DFT results

FeNiP6 (space group Pna21), (011) surface, no spin
functional: r2SCAN
remark: may be polar
surface energy: 1.14 J/m2

Ag$_{16}$PbMg$_7$Ge$_8$Se$_{32}$ (space group P1), (010) face
functional: r2SCAN
remark: may be polar
surface energy: 0.42 J/m2

Pt-Al compound Pt$_8$Al (space group C2/m), (310) face
functional: r2SCAN
surface energy: 1.91 J/m2

Li-Mg-Pd compound Li$_2$MgPd$_2$ (space group I4/mmm), (001) face
functional: r2SCAN
surface energy: 0.34 J/m2

LiCo3O6 (space group C2/m), (001) surface
functional: r2SCAN
surface energy: 0.37 J/m2

La-Co-Ga compound La$_2$Co$_5$Ga$_2$ (space group R$\bar{3}$m), (11$\bar{2}$3) face
functional: r2SCAN
surface energy: 1.31 J/m2

cesium titanium tantalum sulfide (CsTi$_2$TaS$_6$) (space group P6$_3$/mcm), (11$\bar{2}$4) face
functional: r2SCAN
surface energy: 0.32 J/m2

Sc5Pd4Pt5ZnSn4 (space group I-4), (211) surface
functional: r2SCAN
surface energy: 1.34 J/m2

Y$_6$HfTcSi$_8$O$_{28}$ (space group P1), (110) face
functional: r2SCAN
surface energy: 1.20 J/m2

As15Te2S16Br15 (space group P1), (001) surface
functional: r²SCAN+rVV10
surface energy: 0.22 J/m2

CoP (space group P21/c), (100) surface
functional: r2SCAN
surface energy: 0.87 J/m2

MgGa2Te4 (space group I-4), (103) surface
functional: r2SCAN
surface energy: 0.40 J/m2